1. MoSi2, (001) film, about 8 Å thick, with Al for the outermost Si: GGA-PBEsol density of states within about 0.2 eV of the Fermi level 0.739 states/eV per atom
2. PdPt5Ge2Si (Amm2, #38), (010)-oriented surface, 11.4 Å thick: r²SCAN+D3(BJ) density of states within about 0.2 eV of the Fermi level 0.326 states/eV per atom
3. In4Ag2PdBa (R-3m, #166): HSEsol (remark: doubtful) density of states within about 0.2 eV of the Fermi level 0.335 states/eV per atom
4. GaIr3Sc2 (P-3m1, #164), (10-10)-oriented surface, 11.5 Å thick: rev-vdW-DF2 density of states within about 0.2 eV of the Fermi level 0.506 states/eV per atom